a junction of two C11b MoSi2(110) leads separated by 11 atomic planes of N-terminated NaCl-type TiN(111) (written from the bottom layer up, lattice-matched with 3:7:3 surface cells, strains up to 0.8%, close-packed rows misoriented by 19° at the lower interface and 19° at the upper) was studied in GGA-PBEsol (remark: the same calculation in r2SCAN missed its lab check; an idealized interface), where its Wad between TiN and the overlying MoSi2 equals 3.16 J/m^2.

The reaction O-[C3H9Si]* + WCl5 → O-WCl4* + [C3H9Si]Cl at a full inhibitor layer of (dimethylamino)trimethylsilane (bound by SiMe3(NMe2) + H* → SiC3H9* + C2H7N; 2.8 per nm²), less one molecule per cell, on amorphous SiO2 with 4.1 OH per nm² (1.45 nm² cell) was studied in rev-vdW-DF2//r2SCAN+rVV10 (remark: not checked against measurements; an unconfirmed saddle; one patch of a glass that a learned potential made; the slab has a lower form), where its apparent barrier (transition state vs. separated reactants) equals 1.08 eV and its barrier height measured from the adsorbed state equals 1.73 eV.

Within r2SCAN+rVV10, the reaction O-H* + AlH3(NEtMe2) → O-AlH2(NEtMe2)* + H2 (first ligand exchange) on hydroxylated α-Al2O3(0001) with 15.3 bridging OH/nm² (in-plane supercell area 1.37 nm²) is found to have a ZPE shift of the forward reaction barrier, from the adsorbed state of -0.09 eV, a zero-point correction to ETS, with the separated reactants as the zero of energy of -0.05 eV, a zero-point vibrational energy (ZPVE) correction to the adsorption energy of the reactant before it reacts of 0.04 eV and a ZPE correction to the reaction energy, separated reactants → separated products of -0.17 eV.

A Cl atom (bonded to Al) of intact adsorbed AlCl3 on p(2×1)-O/Mo(110) (0.5 ML, threefold hollow) (areal coverage of 0.89 per square nanometer) was studied in RPBE ΔSCF on r2SCAN+rVV10 geometries (remark: not checked against measurements; at best metastable, as a reacted form is lower), where its Cl 2p3/2 BE shift (after adding the work function of the surface without adsorbates, reference: Cl attached to Al in AlCl3 vapor) equals -1.94 eV.

gaseous SnH(NH2)3 (name: triamidohydridotin) was studied in PBE0-D3(BJ)//ωB97X-D3(BJ) (remark: not checked against measurements; the ion is at best metastable), where its adiabatic electron affinity equals -0.05 eV and its negative-ion vertical detachment energy equals 1.35 eV.

Within r2SCAN+rVV10//rev-vdW-DF2, CCH2CH2CCCH2CHC(a) → CCH2CH2CCCHCHC(a) + H(a) on the Ir(111) facet (remark: the same calculation in rev-vdW-DF2 missed its lab check) is found to have an energy barrier for the surface reaction from the adsorbed initial state of 1.20 eV.

Within TASK on r2SCAN geometries, Mo-doped ZnO (P63mc, 2.78% of Zn sites substituted, 1.2×10²¹ cm⁻³) (periodic dopant array, charge state q = 0, cell fixed to the undoped r2SCAN lattice, local symmetry 3m, no SOC) (remark: not checked against measurements; dopant states pin the Fermi level, so the carrier count is an estimate) is found to have a molybdenum character of the conduction band edge of 1.7 % and a spin splitting at the bottom of the conduction band (E_minority − E_majority) of 0.071 eV.

Within HSE06 ΔSCF on r2SCAN geometries, the S_Si–S_Si pair in silicon (charge 0, atom: Si with 1 S at 2.30 Å and 3 Si at 2.33 to 2.35 Å, 2.3 Å from the defect) (remark: such values missed their lab check; one k-point can split like atoms by about 0.3 eV; the frozen core may make Si's shifts 10 to 20% too large; less sure, as charge may have moved towards the hole) is found to have a ΔBE(Si 2p) vs. defect-free bulk of 0.34 eV.

The reaction Si-O + H2 → Si-H + H-O of one molecule with one Si-O bond in porous organosilicate glass (SiCOH) with two methyl groups to three Si (modelled as Si27C18O45H54) (at one 1.63 Å bond picked as typical, with the attacked Si bonded to 3 O and 1 C, and the leaving O to 2 Si at an angle of 133° to the bond) was studied in r2SCAN+rVV10 (remark: this method missed its lab check on reaction energies; the glass is a bond-switching model), where its Gibbs free energy of reaction at 25 °C with each gas at 1 bar equals 1.81 eV, its Gibbs free energy of reaction at 400 °C with each gas at 1 bar equals 2.28 eV and its Gibbs free energy of reaction at 900 °C with each gas at 1 bar equals 2.91 eV.

Within ωB97M-V//ωB97X-D3(BJ), the gas-phase dissociative electron attachment e⁻ + SiEtCl → SiCl⁻ + C2H5 (remark: not checked against measurements) is found to have a thermodynamic threshold energy at 0 K of 1.90 eV.

Within ωB97M-V/SMD//B3LYP-D4 with 12 explicit outer waters plus a DLPNO-CCSD(T) correction found without them, complex formation in water (C3H5O3⁻ + [In(H2O)6]³⁺ ⇌ [In(C3H5O3)(H2O)4]²⁺ + 2 H2O) (ligand, in any protonation state: L-lactate) (remark: the same calculation in ωB97M-V/SMD missed its lab check; the method's mean absolute error on like measurements is 2.3 log units) is found to have a common logarithm of the equilibrium binding constant at 25 °C of 6.6.

Within r2SCAN with semicore states, an O atom (bonded to 1 In and 3 Zn at 2.01 to 2.30 Å) in amorphous InGaZnO4 (a-InGaZnO4) (non-defective cell, melt-quench realization 7) (remark: such values missed their lab check; a learned potential made the glass) is found to have a ¹⁷O QCC (C_Q) of 2.94 MHz.

Within PBE0-D3(BJ)//ωB97X-D3(BJ), the gas-phase ion-pair formation e⁻ + Rh(dmae) → Rh⁻ + dmae⁺ (rearranged) + e⁻ (dmae: 2-dimethylaminoethoxo) (remark: not checked against measurements; a ground state's spin is unsure; an atom's spin-orbit lowering may be too small) is found to have a thermodynamic threshold energy at 0 K of 7.13 eV.

Within PBE0-D3(BJ)/SMD//B3LYP-D4 with no outer waters, the aqueous conversion of [Zn(H3SiO4)2(H2O)3] (trigonal bipyramidal, singlet, ligand bound by 2 O, protonated at O ×6) to [Zn(H3SiO4)2(H2O)2] (tetrahedral, singlet, ligand bound by 2 O, protonated at O ×6) (balanced by liquid water; ligand, in any protonation state: silicate) (remark: not checked against measurements) is found to have a ΔG°(25 °C) of -2.4 kJ/mol.

Within r2SCAN+rVV10, Hf single atom + 2 V_S2 (adjacent columns) in free-standing 1H-MoS2 monolayer (in its adsorbed configuration) is found to have a net Bader charge of Hf of 1.33 e, a Hirshfeld atomic spin moment, Hf of 0.00 μB, a total magnetic moment of 0 μB, a closest Hf–S distance of 2.59 Å and a closest Hf–Mo distance of 2.61 Å.

polar orthorhombic (Pca21) Hf0.5Zr0.5O2 with Sc on 6.25% of the cation sites and W on 3.12% of the cation sites (stress-free, one quasi-random Zr15Hf14Sc2WO64 cell) was studied in GGA-PBEsol (remark: not checked against measurements), where its Hill average of the bulk modulus, KH equals 204 GPa and its shear modulus G (VRH) equals 105 GPa.